Simulation summary

## Bi1 Ge1 Sb1 Te4, ultrathin sheet, uniaxial strain of +3% parallel to the shortest primitive vector
r2SCAN results
remark: doubtful
ionization energy: 5.28 eV

## Co3 Pd3 Pt1 W1 (space group P-4m2, No. 115), using the WCo₃PtNi₃ cell parameters
PBEsol results
net moment: 0.33 μB/atom

## Al2 As1 Sb1 (space group P3m1, No. 156)
PBEsol results
remark: doubtful: the gap is so narrow that the bands may be inverted
hole mass (harmonic mean over directions): 0.191 m_e

## zirconium disulfide (space group P-3m1, No. 164)
vdW-DF-C09 results
volume: 21.7 Å³/atom